First-principles data

Task: estimate the HSE06+SOC result for Ga<sub>0.75</sub>In<sub>0.25</sub>Sb/Al<sub>0.875</sub>In<sub>0.125</sub>Sb, strained to In<sub>0.25</sub>Al<sub>0.75</sub>Sb (001).
Answer: electron barrier from the first layer into the second 0.767 eV, hole barrier from the first layer into the second 0.396 eV, computed first layer's gap 0.244 eV and computed second layer's gap 1.41 eV

Task: estimate the r2SCAN+rVV10 with HSE06 band edges result for the tetragonal BaWO<sub>4</sub>(112)/rhombohedral Bi<sub>2</sub>Se<sub>3</sub>(0001) heterojunction.
Answer: valence offset (film less substrate) -2.64 eV and conduction offset (film less substrate) 3.35 eV

Task: estimate the r2SCAN+rVV10 result for Pm-3m Ca3BiN(100) on C2/c BiVO4(010).
Answer: work of separation 1.54 J/m², shortest distance across 2.12 Å and interface dipole -2.39 eV

Task: estimate the r2SCAN+rVV10 result for cubic PbSe(100) covered by cubic In<sub>2</sub>O<sub>3</sub>(100).
Answer: work of separation 0.950 J/m², shortest distance across 2.18 Å and interface dipole 0.671 eV

Task: estimate the r2SCAN+rVV10 result for TiO<sub>2</sub>(101) (P4<sub>2</sub>/mnm) covered by tetragonal ZnSb<sub>2</sub>O<sub>6</sub>(101), fit 2.
Answer: work of separation 1.76 J/m², shortest distance across 1.81 Å and interface dipole 1.20 eV

Q: What does HSE06+SOC give for InP<sub>0.375</sub>As<sub>0.625</sub>/InP, strained to InP (110)?
A: The electron barrier from the first layer into the second is 0.233 eV, the hole barrier from the first layer into the second is 0.425 eV, the computed first layer's gap is 0.726 eV and the computed second layer's gap is 1.38 eV.

Task: estimate the r2SCAN+rVV10 result for orthorhombic Zn<sub>2</sub>SnO<sub>4</sub>(100) [spinel (110)] covered by tetragonal HfO<sub>2</sub>(100).
Answer: work of separation 2.30 J/m², shortest distance across 1.94 Å and interface dipole -1.44 eV

Task: estimate the HSE06 result for NASICON-type AgHf<sub>2</sub>(PO<sub>4</sub>)<sub>3</sub>.
Answer: computed band gap 5.77 eV